First-principles data

crystal, system, theory, remark, result
methyl-functionalized amorphous SiO2 (model of SiOCH) with 2.8 Si-CH3/nm² and 1.4 OH/nm², "bis(hexafluoroacetylacetonato)copper adsorbed, 2.90 nm² cell, gas at 10 Pa", transition-state theory on optB88-vdW//r2SCAN+rVV10, not checked against measurements; one patch of a glass that a learned potential made; the slab may have a lower form, "log10(θ) at adsorption-desorption equilibrium for the intact molecule, 250 °C, reactions ignored -1.4"
bare (100) face of TiN, "RuO4 adsorbed on a full inhibitor layer of octylphosphonic acid (bound by OctPO3H2 → PC8H18O3* + ½ H2; 5.0 per nm²), less one molecule per cell,, 1.78 nm² cell, gas at 10 Pa", transition-state theory on r2SCAN+rVV10, not checked against measurements; its electronic state is in doubt; with estimated vibrations, "log10(θ) at adsorption-desorption equilibrium for the intact molecule, 250 °C, reactions ignored 0.0"
bare (110) face of tungsten, "MoCl5 adsorbed on a full inhibitor layer of 1-octanethiol (bound by OctSH → C8H17S* + ½ H2; 6.1 per nm²), less one molecule per cell,, 1.48 nm² cell, gas at 10 Pa", transition-state theory on optB88-vdW//r2SCAN+rVV10, "not checked against measurements; it binds more strongly between the inhibitors; the adsorbed precursor is ionized, so this holds only at about one per cell; with estimated vibrations", "log10(θ) at adsorption-desorption equilibrium for the intact molecule, 400 °C, reactions ignored -4.9"
amorphous HfO2 with 6.7 OH/nm², "MoCl5 adsorbed on a full inhibitor layer of trimethoxy(propyl)silane (bound by Si(nPr)(OMe)3 + H* → SiC5H13O2* + CH4O; 2.5 per nm²), 1.19 nm² cell, gas at 10 Pa", transition-state theory on r2SCAN+rVV10, not checked against measurements; one patch of a glass that a learned potential made; with estimated vibrations, "log10(θ) at adsorption-desorption equilibrium for the intact molecule, 400 °C, reactions ignored -8.7"
amorphous Al2O3 with 7.2 OH per nm², "H2 adsorbed on a full inhibitor layer of butanoic acid (bound by nPrCOOH + OH* → C4H7O2* + H2O; 4.5 per nm²), 1.11 nm² cell, gas at 10 Pa", transition-state theory on HSE06-D3(BJ)//r2SCAN+rVV10, r2SCAN+rVV10 missed its lab check on layers' densities and losses; one patch of a glass that a learned potential made; the reference surface relaxed to a lower form; the slab has a lower form, "log10(θ) at adsorption-desorption equilibrium for the intact molecule, 250 °C, reactions ignored -8.5"
bare (111) face of copper, "(cyclopentadienyl)tris(dimethylamido)hafnium adsorbed on a full inhibitor layer of butanoic acid (bound by nPrCOOH → C4H7O2* + ½ H2; 6.1 per nm²), 1.48 nm² cell, gas at 10 Pa", transition-state theory on r2SCAN+rVV10, not checked against measurements; with estimated vibrations, "log10(θ) at adsorption-desorption equilibrium for the intact molecule, 250 °C, reactions ignored -10.8"
(0001)-oriented 4H-SiC whose topmost Si atoms each carry one chemisorbed H, "tetrakis(ethylmethylamido)hafnium adsorbed, 1.56 nm² cell, gas at 10 Pa", transition-state theory on r2SCAN+rVV10, not checked against measurements; on the hexagonally stacked one of this polytype's two terraces, "log10(θ) at adsorption-desorption equilibrium for the intact molecule, 250 °C, reactions ignored -9.6"
bare (0001) face of ruthenium, "tricarbonyl(trimethylenemethane)ruthenium adsorbed on a full inhibitor layer of acetone (bound by acetone → C3H5O* + ½ H2; 4.4 per nm²), less one molecule per cell,, 1.57 nm² cell, gas at 10 Pa", transition-state theory on optB88-vdW//r2SCAN+rVV10, not checked against measurements; it binds more strongly between the inhibitors; with estimated vibrations, "log10(θ) at adsorption-desorption equilibrium for the intact molecule, 250 °C, reactions ignored -5.3"
a-Si3N4 slab terminated by NH2 (4.3 nm⁻²) and NH (4.3 nm⁻²), "MoO2Cl2 adsorbed on a full inhibitor layer of octylphosphonic acid (bound by OctPO3H2 + NH2* → PC8H18O3* + NH3; 4.3 per nm²), less one molecule per cell,, 1.16 nm² cell, gas at 10 Pa", transition-state theory on HSE06-D3(BJ)//r2SCAN+rVV10, not checked against measurements; one patch of a glass that a learned potential made; the reference layer relaxed to a lower form; the slab has a lower form; with estimated vibrations, "log10(θ) at adsorption-desorption equilibrium for the intact molecule, 400 °C, reactions ignored -8.8"
"wurtzite CoO(0001) with 5.7 bridging OH per nm² (a model of cobalt's native oxide), carrying the product of O-H* + RuCpEt(CO)2 → O-RuEt(CO)2* + CpH", "H2 adsorbed, 1.40 nm² cell, gas at 10 Pa", transition-state theory on r2SCAN+rVV10, not checked against measurements, "log10(θ) at adsorption-desorption equilibrium for the intact molecule, 250 °C, reactions ignored -7.6"
"Si0.5Ge0.5(100), with OH on each dimer's Si and H on its Ge, on alternate sides of the row", "tetrakis(dimethylamido)hafnium adsorbed on a full inhibitor layer of (dimethylamino)trimethylsilane (bound by SiMe3(NMe2) + H* → SiC3H9* + C2H7N; 3.3 per nm²), 1.22 nm² cell, gas at 10 Pa", transition-state theory on HSE06-D3(BJ)//r2SCAN+rVV10, not checked against measurements; one random arrangement of the alloy; with estimated vibrations, "log10(θ) at adsorption-desorption equilibrium for the intact molecule, 250 °C, reactions ignored -10.1"
Si(100)-(2×1):Cl with one Cl per dimer atom, "(cyclopentadienyl)tris(dimethylamido)hafnium adsorbed, 1.18 nm² cell, gas at 10 Pa", transition-state theory on HSE06-D3(BJ)//r2SCAN+rVV10, not checked against measurements; an electron probably moves on adsorption, "log10(θ) at adsorption-desorption equilibrium for the intact molecule, 250 °C, reactions ignored -9.4"
amorphous MoO3 with 4.1 OH per nm² (a model of molybdenum's native oxide), "MoCl5 adsorbed on a full inhibitor layer of (dimethylamino)trimethylsilane (bound by SiMe3(NMe2) + H* → SiC3H9* + C2H7N; 2.7 per nm²), less one molecule per cell,, 1.46 nm² cell, gas at 10 Pa", transition-state theory on r2SCAN+rVV10, not checked against measurements; one patch of a glass that a learned potential made; with estimated vibrations, "log10(θ) at adsorption-desorption equilibrium for the intact molecule, 400 °C, reactions ignored -5.5"
"amorphous TiO2 with 4.1 OH per nm², carrying the product of O-H* + Ru(acac)3 → O-Ru(acac)2* + Hacac", "H2 adsorbed, 1.46 nm² cell, gas at 10 Pa", transition-state theory on r2SCAN+rVV10, not checked against measurements; one patch of a glass that a learned potential made; the precursor's own reaction is doubtful, "log10(θ) at adsorption-desorption equilibrium for the intact molecule, 250 °C, reactions ignored -8.3"
bare (110) face of molybdenum, "dicarbonyl(methylcyclopentadienyl)(nitrosyl)molybdenum adsorbed on a full inhibitor layer of aniline (bound by aniline → C6H6N* + ½ H2; 2.6 per nm²), less one molecule per cell,, 1.54 nm² cell, gas at 10 Pa", transition-state theory on r2SCAN+rVV10, not checked against measurements; the adsorbed molecule has taken so much charge that it has all but reacted; with estimated vibrations, "log10(θ) at adsorption-desorption equilibrium for the intact molecule, 250 °C, reactions ignored 0.0"